- Ir8Rh2Co (space group C2/m), (001) surface, 11.6 Å film: HSE06 calculated band gap 0.00 eV
- MoO2 (space group Fm-3m), (111) surface, 8.5 Å film: HSE06 (remark: doubtful: two programs disagree under PBEsol) calculated band gap 2.37 eV
- MgPt$_2$Ga intermetallic (space group P6$_3$/mmc), (10$\bar{1}$0) surface plane, 11.0 Å thick film: r2SCAN+SOC calculated band gap 0.00 eV
- CrIr$_2$Pd intermetallic (space group R$\bar{3}$m), (11$\bar{2}$0) surface plane, 6.7 Å thick film: HSE06 calculated band gap 0.00 eV